Computed values

At the DFT (PBEsol) level, the band of the symmetric Si-H stretch of SiH3 bonded to Si (one mode per cell) at the reacting site after the step Si2H6(g) → SiH3* + SiH3* (at the two atoms of one dimer (bare Si and bare C)) on Si(001)-2×1 with adsorbed H on all spectator sites (2.4 nm² surface cell) (remark: not checked against measurements; the product may have lower forms) shows an infrared intensity (per cell, field normal to the surface) of 6.4 km/mol.

According to r²SCAN+rVV10, the band of the antisymmetric C-H stretch of CH2 bonded to C and N (one mode per cell) at the reacting site after the step O-H* + Hf(NEt2)4 → O-Hf(NEt2)3* + HNEt2 on hydroxylated (101) face of α-cristobalite SiO2 with 4.9 OH nm⁻² present as single silanols (1.6 nm² surface cell) (remark: not checked against measurements; the product may have lower forms) has an infrared intensity (per cell, field normal to the surface) of 0.0 km/mol.